DFT results

With MS-B86bl, we obtain for Ta6FeAl2 (P-62m) a V/N of 16.5 Å³/atom.